Computed values

| formula | symmetry | system | method | surface energy γ [J/m²] |
|---|---|---|---|---|
| BaCa2Sn | Cmcm | (110) surface, 9.5 Å film | PET-OMat-S (machine-learned potential) | 0.5 |
| CdInSbSe | R3m | (11-20) surface, 11.2 Å film | DFT-HSE06 | 0.3 |